Simulation summary

Within ωB97X-D3(BJ), gaseous CrOCl3 (name: trichlorooxochromium) is found to have a largest Cl–Cr–O bond angle of 114 deg.